Calculated properties

Pd2AgAuSb8 (I4/mmm); DFT (PBEsol); formation energy -0.11 eV/atom
Sr6S5Se (C2/m, monoclinic), Sc_Sr defect (site 1 of 2), 1 out of 24; r2SCAN meta-GGA; a 7.396 Å; unit-cell edge length b 12.81 Å; length of lattice vector c 7.399 Å; average distance from the impurity site to the 6 nearest atoms 2.782 Å; relative change in mean atomic volume -2.021 %
GeBi2Te4 (R-3m, rhombohedral), Re_Bi defect, 1 out of 8; r2SCAN meta-GGA (remark: doubtful: it includes the strain energy of another functional's geometry); substitution energy E_sub 2.42 eV
LaSeO3F (P21/m, monoclinic), (010) surface, thickness t = 11.1 Å; DFT (PBEsol) (remark: doubtful: the cells may differ in a second way, such as a distortion that only some of them made, so their differences needn't come from the stated change); specific surface energy 0.37 J/m^2
ZrAl4SiO10 (Amm2, orthorhombic); r2SCAN meta-GGA (remark: doubtful); electron effective mass 2.69 m0
RbSnTe2S (P-1); optB88-vdW; electron effective mass 0.47 m0
iron (Fe) (P6/mmm, hexagonal), (11-20) surface, thickness t = 5.7 Å; DFT (PBEsol) (remark: doubtful); E_vac − E_F 4.97 eV; vs experiment: Fe (Im-3m): work function = 4.67 eV
AgNiTi (I4mm, tetragonal); MACE-MPA-0 (machine-learned potential) (remark: without LO-TO splitting); highest-frequency Γ mode without LO–TO splitting 241 cm^-1
Al5CoSc3 (Amm2, orthorhombic), Co_i^× defect, 36-atom supercell, referenced to the pure elements; DFT (PBEsol); defect formation energy 0.49 eV
In2AlSi3C3N3 (P31m, trigonal); DFT (PBEsol); bulk modulus B 185 GPa
Cu2GeS2Se (Imm2), (010) surface, 5.6 Å film; DFT-LDA (remark: doubtful: it includes the strain energy of another functional's geometry); specific surface energy 0.66 J/m^2
TiZn (P4/mmm), (101) surface, 18.0 Å film; HSE06 hybrid DFT; E_vac − E_F 4.36 eV
FeCr4 (C2/m, monoclinic); DFT (PBEsol); a 11.62 Å; unit-cell edge length b 3.978 Å; length of lattice vector c 2.406 Å; ρ 7.952 g cm⁻³; nearest-neighbor distance averaged over all atoms 2.406 Å; conventional-cell β 97.89 deg
CuTi3 (P4/mmm, tetragonal); optB88-vdW (remark: doubtful: the average over energy may be far from the value at the Fermi level itself, and can even change the other way); D(E) averaged from about 0.4 eV below to about 0.4 eV above E_F 1.047 states/eV per atom
CuNiLaSi2 (I-4m2, tetragonal), (100) surface, thickness t = 8.2 Å; HISS; calculated bandgap energy 0.00 eV
plutonium trihydride (PuH3) (P63/mmc, hexagonal); r2SCAN meta-GGA (remark: not the ground state); D(E) averaged from about 0.4 eV below to about 0.4 eV above E_F 0.329 states/eV per atom; DOS spin polarization near E_F 95.94 %; maximum local spin moment 4.918 μ_B
ordered In0.25Ga0.25Al0.5P (P2221, orthorhombic), Si_P defect (next to 4 Al), 1 out of 16; HSE06 hybrid DFT (remark: doubtful); total magnetic moment per cell 1 μ_B
ZnPdF6 (R-3, rhombohedral), (11-20) surface, thickness t = 10.0 Å; DFT (PBEsol); specific surface energy 0.66 J/m^2
NbZrCN (Pmm2, orthorhombic), V_Nb^× defect (next to 4 C and 2 N), 32-atom supercell, referenced to the pure elements; r2SCAN meta-GGA; defect formation energy 4.04 eV
K2CuNbS4 (Fddd), (100) surface, 5.5 Å film; HSE06 hybrid DFT; calculated bandgap energy 1.34 eV
InHg2RbTe4 (I222, orthorhombic), (010) surface, thickness t = 4.4 Å; HISS+SOC; ionization energy 5.92 eV
SrY2S3 (P-3m1), (11-20) surface, 7.9 Å film; MS-B86bl; calculated bandgap energy 0.00 eV
Al12Mn (Im-3, cubic), Pd_Al defect, 1 out of 24; WC; D(E) averaged from about 0.4 eV below to about 0.4 eV above E_F 0.382 states/eV per atom
InAuTi4C2 (P-6m2, hexagonal), (11-20) surface, thickness t = 7.7 Å; HSE03 (remark: doubtful: it includes the strain energy of another functional's geometry); specific surface energy 2.22 J/m^2
Zn4Ag8YSr19 (Cm, monoclinic); r2SCAN meta-GGA; D(E) averaged from about 0.4 eV below to about 0.4 eV above E_F 0.791 states/eV per atom
HgZn5S3Se3 (Pmm2), As substituting for S (site 2 of 3), 1 in 6; r2SCAN meta-GGA; a 3.945 Å; unit-cell edge length b 3.962 Å; length of lattice vector c 17.15 Å; average distance from the impurity site to the 4 nearest atoms 2.406 Å; relative change in mean atomic volume 1.118 %
AuZr8 (I4/mmm, tetragonal), (100) surface, thickness t = 19.1 Å; r2SCAN meta-GGA; E_vac − E_F 3.40 eV
Sn2In6Au7 (R3, rhombohedral), Ga_In defect (11-fold site), 1 out of 12; r2SCAN+SOC; D(E) averaged from about 0.4 eV below to about 0.4 eV above E_F 0.376 states/eV per atom
MoNb5C6 (P-62m, hexagonal); DFT-LDA (remark: doubtful: it includes the strain energy of another functional's geometry); mixing energy relative to MoC and NbC in the P-6m2 structure 10.33 meV per atom
RuLiO3 (P21/m, monoclinic); MACE-MPA-0 (machine-learned potential) (remark: doubtful: it relaxed to a cell whose proportions differ from the given one's by over 8%); bulk modulus B 66 GPa
Ti4SnBiN2 (P-6m2), (11-20) surface, 4.8 Å film; MACE-MPA-0 (machine-learned potential); specific surface energy 1.33 J/m^2
ThCs2Cl6 (Fm-3m, cubic), Rb_Cs defect, 1 out of 8; r2SCAN+D3(BJ)-ATM; substitution energy E_sub 0.29 eV